solid solution of 40 mol% AlSb in GaSb, Zn-doped at a level of 10^20.52 cm⁻³, grown under hydrogen (10^−3 bar, 700 °C, anion share 0.6) and thermally annealed at 350 °C by our DFT code (r²SCAN) (remark: in holes, at the solubility limit) -> log10 doping limit (cm⁻³) 20.67
trigonal SrGaSiH (P3m1) by r²SCAN+rVV10 -> theoretical VBM–CBM gap 0.65 eV
Al/Sn co-doped 4H-SiC (N_Al = 10^19.5 cm⁻³, N_Sn = 10^19.5 cm⁻³, T_growth = 2175 °C, anion share = 0.5) by VASP (PBEsol) -> base-10 logarithm of the hole concentration per cm³ 18.75, log10 of the solubility limit in cm⁻³ 20.61, supersaturation Δμ 1.13 eV
trigonal Mg2Zr5C4N2 (P-3m1) by DFT-r2SCAN -> D_calc 5.43 g/cm^3, cohesive energy (E_coh) 6.60 eV per atom, DOS at the Fermi level 0.11 per eV per atom